{"formula": "LiGaSe2", "sg": "R3m", "case": "+1.2% shear strain between [1-100] and [0001]", "xc": "PBE", "E(ε) − E(0) [meV atom⁻¹]": 0.115, "tangential stress [GPa]": 0.119}
{"formula": "Sc2GaBiO6", "sg": "Cm, no. 8", "xc": "PBEsol", "ρ [g/cm3]": 6.551, "average distance from each atom to its closest neighbor [Å]": 2.039, "lattice constant a [Å]": 12.57, "lattice parameter b [Å]": 3.187, "c-axis length [Å]": 6.615, "β (conventional cell) [degrees]": 117.3}
{"formula": "InAlSn4O2", "sg": "P-6m2", "xc": "rVV10", "computed E_g [eV]": 0.00}
{"formula": "BaSrZrHfO6", "sg": "F-43m", "xc": "LAK", "remark": "doubtful", "harmonic mean of the directional hole effective masses [m_e]": 1.304}
{"formula": "Hf4ZrSe10", "sg": "P-3m1, no. 164", "case": "biaxial ε_∥ = +2.4%, (0001) plane", "xc": "PBE+D3(BJ)", "perpendicular strain ε_⊥ along the (0001) normal [%]": -0.990}
{"formula": "LuGa2AlO6", "sg": "Cm, no. 8", "xc": "PBE", "cell volume per atom [Å³ per atom]": 11.9}
{"formula": "zinc-blende SiGe", "sg": "F-43m, no. 216", "xc": "r2SCAN", "remark": "doubtful: it includes the strain energy of another functional's geometry", "E − E(Pm) [meV atom⁻¹]": 7.00}
{"formula": "MgHg5Se3Te3", "sg": "P3m1", "case": "on the lattice of MgCd5Se3Te3", "xc": "HSEsol", "computed E_g [eV]": 0.00}
{"formula": "GaSe", "case": "freestanding sheet, at the lattice parameters of GaTe", "xc": "PBE", "effective mass of electrons [m_e]": 0.14}
{"formula": "Ti2CN", "sg": "P4/mmm", "case": "at 6 GPa", "xc": "PBEsol", "remark": "without LO-TO splitting", "ω_max(Γ) [cm-1]": 627}
{"formula": "TiVS4", "sg": "P-3m1, no. 164", "case": "biaxial ε_∥ = -2.4%, (0001) plane", "xc": "LDA", "net magnetization [Bohr magnetons per atom]": 0.00}
{"formula": "Si2GeSn", "sg": "P-4m2, no. 115", "case": "-3% [001] uniaxial strain", "xc": "MACE-MPA-0 (machine-learned potential)", "remark": "without LO-TO splitting", "ω_max(Γ) [cm-1]": 318}
{"formula": "In2AlP2As", "sg": "P3m1, no. 156", "case": "at the lattice parameters of Ga2AlP2As", "xc": "PBE", "C13 [GPa]": 87.44, "C33 [GPa]": 176.3, "C44 [GPa]": 25.49}
{"formula": "SnGeSi", "sg": "Imm2, no. 44", "xc": "PBE", "cell volume per atom [Å³ per atom]": 26.5}
{"formula": "chalcopyrite ZnGeP2", "sg": "I-42d, no. 122", "case": "biaxial ε_∥ = -2%, (001) plane", "xc": "PBE", "remark": "doubtful", "effective mass of electrons [m_e]": 0.36}
{"formula": "SnGeC14", "sg": "P-4m2", "case": "+1% biaxial strain in the (001) plane", "xc": "PBE", "cell volume per atom [Å³ per atom]": 7.8}